Calculated properties

Q: What does r2SCAN on HSE06 geometries give for Al-site Hg in aluminum nitride (charge +1, spin 1, about Cs symmetry, nucleus: N with 3 Al at 1.85 to 1.90 Å and 1 Hg at 2.11 Å, 3.52 Å from the atom with the most spin, mean of 2 alike)?
A: The ¹⁴N nuclear quadrupole coupling constant is 2.90 MHz and the atomic spin population (Voronoi partitioning) is 0.171 electrons.